Calculated properties

crystal, symmetry, system, theory, result
Cr3GeC, Cmcm, "(010) surface, ending in Ge over 2 Cr", r²SCAN, moment within spheres of topmost atoms (Cr) 2.10 μB
copper mercury gallium sulfide CuHg2GaS4, I-4, -, r²SCAN, volume 22.0 Å³ per atom